| crystal | space group | system | method | remark | result |
|---|---|---|---|---|---|
| gas-phase reaction BCl → B + Cl | - | - | PBE0-D3(BJ) | not checked against measurements | bond dissociation enthalpy at 298 K 510.9 kJ mol⁻¹; ΔS(298 K, 1 bar) for the reaction 105 J/(mol K) |
| amorphous HfO2 with 6.7 OH per nm² | - | HfI4 adsorbed on a full inhibitor layer of butylphosphonic acid (bound by BuPO3H2 + OH* → PC4H10O3* + H2O; 3.3 per nm²), 1.19 nm² cell | transition-state theory on optB88-vdW//r2SCAN+rVV10 | not checked against measurements; one patch of a glass that a learned potential made; with estimated vibrations | activation energy for molecular desorption from the Arrhenius equation at 250 °C 0.69 eV; log10 k_des (k_des in s⁻¹) for desorption of the intact molecule at 150 °C 9.5; log10 k_des (k_des in s⁻¹) for desorption of the intact molecule at 250 °C 11.1; log10 k_des (k_des in s⁻¹) for desorption of the intact molecule at 350 °C 12.2 |
| surface reaction CH₃C(O)CHCCH₂_ads → CH₃C(O)CHCCH_ads + H_ads on IrAl(110), Al/Ir termination | - | - | harmonic transition-state theory on optB88-vdW//rev-vdW-DF2 | the same calculation in rev-vdW-DF2 missed its lab check on barriers | lg(k_fwd/s⁻¹) at 200 °C 7.6; lg(k_fwd/s⁻¹) at 300 °C 8.5; lg(k_fwd/s⁻¹) at 400 °C 9.2; log10(k_rev/s⁻¹) at 300 °C, per site at unit coverages 3.4; reactive sticking coefficient at 300 °C (log10) 0.0 |
| iPrOH adsorbed on bare amorphous InGaZnO4 | - | coverage 0.86 per nm², intact | HSE06-D3//r2SCAN+rVV10 | not checked against measurements; one small patch, and a learned potential made the glass | E_slab+ads − E_slab − E_ads,free -1.76 eV |
| amorphous indium gallium zinc oxide with an atomic ratio of In:Ga:Zn = 4:1:1 | - | O atom (bonded to 3 In and 1 Ga; 3.22 Å from the defect) at an O vacancy (charge 0; the missing O was bonded to 3 In and 1 Zn; nearest metals In at 1.7 Å, In at 2.1 Å, Zn at 2.3 Å, In at 2.4 Å and Zn at 3.3 Å) | DFT (r2SCAN) | not checked against measurements; a learned potential made the glass; it may ionize in a larger cell; with the core hole its sign may differ | initial-state O 1s binding energy relative to the average for oxygen in the defect-free film 0.03 eV; initial-state O 1s core-level binding energy shift relative to the same atom in the defect-free structure -0.15 eV |
| alpha-cristobalite SiO₂ (101) surface, single silanol coverage 4.9 /nm² | - | reaction O-Zr(C5H5)(NMe2)2* + O3 → O-Zr(C5H5)(NMe2)(NMeCH2-OOOH)* (oxidant's insertion; following O-H* + ZrCp(NMe2)3 → O-Zr(C5H5)(NMe2)2* + HNMe2; the grafted Zr is bonded to one O of the surface), 1.63 nm² cell | transition-state theory on rev-vdW-DF2//r2SCAN+rVV10 | not checked against measurements; a lower path may exist; one determinant describes ozone poorly | log10 of the number of barrier crossings per second per free site from the gas at 1 Torr, 400 °C 4.7 |
| H₂ adsorbed on Ru(101̄5) with an O precoverage of 11.8 nm⁻² | - | 1.35 nm² cell | RPBE//rev-vdW-DF2 | the same calculation in rev-vdW-DF2 missed its lab check on clean surfaces; it may split as it lands; the search may have missed a lower arrangement of the layer | adsorption energy difference from the bare surface (positive if weaker) 0.55 eV |
| amorphous indium gallium zinc oxide with an atomic ratio of In:Ga:Zn = 5:1:3 | - | O atom (neighbours Ga at 1.82 Å (which has 4 O), Ga at 1.83 Å (4 O), Zn at 2.05 Å (5 O)), defect-free, quenched sample 2, 1 eV broadening, energy scale calibrated to ZnO's measured peak | r2SCAN with a full core hole | not checked against measurements; a learned potential made the glass | O K-edge XAS cross section at the maximum of the sole peak 1.40 Mb |
| Pca2₁ HfO₂ with 3.12% Sr on cation sites, compensated by vacancies on 1.56% of O sites | - | (111) film at +1% biaxial strain, one quasi-random Hf31SrO63 cell, uniform polarization reversal with oxygen crossing the cation planes, through Pbcm | r2SCAN+rVV10 | - | V‡ per cation site 33.17 Å^3; computed bandgap energy (at the transition state) 3.96 eV |
| CuAu-ordered Ga₀.₅Al₀.₅As | #115 | Ruᵢ defect, an ordered alloy | r2SCAN with HSE06 band edges | a lower state may be missing; less sure for a partly filled d or f shell | (+1/+2) level relative to the valence band maximum 0.45 eV; (+1/+2) level's depth below the conduction band minimum 1.40 eV; (0/+1) level relative to the valence band maximum 0.78 eV; (0/+1) level's depth below the conduction band minimum 1.07 eV |
| gas-phase reaction Hf(OMe)4(AsH3) → Hf(OMe)4 + AsH3 | - | - | PBE0-D3(BJ) | - | Hf-As bond length to the leaving ligand in the reactant 3.603 Å; Σ(Wiberg-Mayer bond orders) to the leaving ligand 0.07; inverse compliance constant of the breaking bond 4 N/m; total Bader charge of the departing ligand in the reactant complex 0.02 e; electronic dissociation energy to unrelaxed fragments 19 kJ mol⁻¹ |
| wurtzite-type CoO(0001) surface with a bridging OH coverage of 5.7 nm⁻² (model of the native oxide of Co) | - | reaction O-H* + Hf(NEtMe)4 → O-Hf(NEtMe)3* + HNEtMe (Hf(NEtMe)4 = tetrakis(ethylmethylamido)hafnium), 1.40 nm² cell, gas at 10 Pa | transition-state theory on r2SCAN+rVV10 | this method missed its lab check on sticking probabilities | log10(k_−1/s⁻¹) for the reverse step at 250 °C 4.2; log10 of the reaction probability per surface collision at 250 °C 0.0 |